Calculated properties

## reconstructed bare m-HfO2 (001), with O swapped for 2 F at 0.9 nm⁻², recoil ejection of HfF from the surface, Hf at z_top − 1.20 Å (z_top = highest atom), HfF kicked as one unit along the outward normal with its shared ligands, bonded to the surface via 5 Hf-O and 1 F-Hf, A = 1.06 nm², T = 0 K, 18.98 eV recoil, single trajectory, fragment = kicked atoms + ligands that went with them − any that came off
r²SCAN molecular dynamics results
Δz of the departing fragment at 120.42 fs: 3.52 Å
Δz of the departing fragment at 151.15 fs: 4.03 Å
Δz of the departing fragment at 185.5 fs: 4.53 Å
Δz of the departing fragment at 226.62 fs: 5.00 Å
Δz of the departing fragment at 271.46 fs: 5.53 Å

## hydroxylated h-La2O3(0001) with 10.0 OH nm⁻², F atom (bonded to La of the surface; accepting 3 H bonds from O) of reacted HF (split into F (on La) and H (on O)), 0.83 nm⁻² coverage
r²SCAN on r²SCAN+rVV10 geometries results
remark: one of several forms of this termination; the surface is metastable, as it has a lower form; other products may be lower; a little less sure, as it converged slowly
QTAIM charge of F in the presence of the core hole, including the hole's charge: -0.03 e
adsorbate Bader electron gain in the core-hole state (overstates charge transfer): 0.20